r²SCAN+rVV10 run on bare HfO2(-111) slab of the monoclinic polymorph, reaction HfCl3* → HfCl2* + Cl* (further dissociation; following HfCl4 → HfCl3* + Cl*; the grafted Hf is bonded to two O of the surface), in-plane supercell area 1.31 nm² finished: Bader charge of reacting O (TS) = -1.39 e, Bader charge of reacting Cl (TS) = -0.73 e
DFT (r2SCAN) run on a-InGaZnO (In:Ga:Zn = 5:1:3), O atom (bonded to 2 In and 2 Zn; 2.52 Å from the defect) at an O vacancy (charge 0; the missing O was bonded to 2 In and 2 Zn; nearest metals In at 1.4 Å, Zn at 1.8 Å, Zn at 2.6 Å, In at 2.6 Å and Zn at 3.1 Å) (remark: such values missed their lab check; a learned potential made the glass; the sign means little, as η is near 1) finished: ¹⁷O quadrupolar coupling constant C_Q = 2.03 MHz, asymmetry parameter η of the electric field gradient tensor = 0.90